GGA-PBEsol run on Pt2Sn5 in R-3m, (10-11) surface, 3.9 Å film finished: specific surface energy = 0.67 J/m²
HSE run on KNa2CrO4 in I-42m, (100) surface, 5.7 Å film (remark: doubtful: it includes the strain energy of another functional's geometry) finished: specific surface energy = 0.41 J/m²
TM run on KAt (001) surface in Fm-3m, 14.4 Å slab finished: specific surface energy = 0.13 J/m²
r²SCAN run on CoPd in R-3m, (0001) surface, 8.4 Å film (remark: doubtful: it includes the strain energy of another functional's geometry) finished: specific surface energy = 1.19 J/m²
GGA-PBEsol run on CsSrBiBr6 (11-20) surface in P312, 11.5 Å slab finished: specific surface energy = 0.20 J/m²
HSE run on Ga5Ge in Cmmm, (010) surface, 17.9 Å film (remark: doubtful: it includes the strain energy of another functional's geometry) finished: specific surface energy = 0.58 J/m²
r²SCAN run on Ti4Ir3 (010) surface in P-1, 11.5 Å slab finished: specific surface energy = 2.05 J/m²
HSE run on Sr2P (11-20) surface in R-3m, 6.7 Å slab (remark: doubtful: it includes the strain energy of another functional's geometry) finished: specific surface energy = 0.61 J/m²